trigonal Rb3Na2HgF9 (space group No. 164) / r²SCAN / mean Bader basin volume (Rb) 25.6 Å³ / mean Bader basin volume (Na) 7.6 Å³ / mean Bader basin volume (Hg) 14.1 Å³ / mean Bader basin volume (F) 16.3 Å³
monoclinic La2AgAl2 (space group No. 12) / r²SCAN / reflectance (450 nm) 56 % / reflectance (550 nm) 57 % / reflectance (633 nm) 58 % / reflectance (650 nm) 58 %
orthorhombic Rb3Cd2Br3Cl4 (space group No. 71) / r2SCAN+rVV10 / formation energy -1.72 eV per atom
orthorhombic LuNiGe (space group No. 62) / r²SCAN / nearest neighbours (Ni–Ge) 2.41 Å / nearest neighbours (Lu–Ni) 2.85 Å
triclinic C14H13BrN2PdS (space group No. 2) / r2SCAN+rVV10 / volume 10.6 Å³ per atom
Mg3Ag2Ga (space group P4/mmm) / r²SCAN / plasma frequency 7.59 eV / rms Fermi velocity 12.2 ×10⁵ m/s / resistivity times mean free path 11.0 ×10⁻¹⁶ Ω m² / lowest plasma frequency 7.29 eV / highest plasma frequency 7.73 eV / resistivity times mean free path along best axis 10.6 ×10⁻¹⁶ Ω m²
monoclinic LaAs2P3 (space group No. 11) / r²SCAN / permittivity at 633 nm (ε1) 18 / permittivity at 633 nm (ε2) 9.6
monoclinic Rh2GeSb (space group No. 11) / r²SCAN / calculated band gap 0.00 eV